InAl2AsSb2 (space group Imm2), (010) surface, 19.4 Å film | HSE06 | calculated smallest valence-to-conduction band gap at the same k-point 1.638 eV